First-principles data

According to r2SCAN, CuCrVS4 (Imma) has a V$_{zz}$(Cu) of 0.58 ×10²¹ V/m², an EFG asymmetry parameter η at the Cu site of 0.65, a Cu NQCC (absolute value) of 3.10 MHz, a highest Cu NQR frequency of 1.66 MHz, a V$_{zz}$(Cr) of 0.91 ×10²¹ V/m² and an EFG asymmetry parameter η at the Cr site of 0.97.
According to r2SCAN+rVV10, the 119Sn Mössbauer spectrum of Na2HgSnTe4 (C2) has an isomer shift (IS) at the Sn site relative to CaSnO$_3$ or SnO$_2$ of 1.78 mm/s, a QS(Sn) of -0.32 mm/s, a V$_{zz}$(Sn) of 3.88 ×10²¹ V/m² and an EFG asymmetry parameter η at the Sn site of 0.05.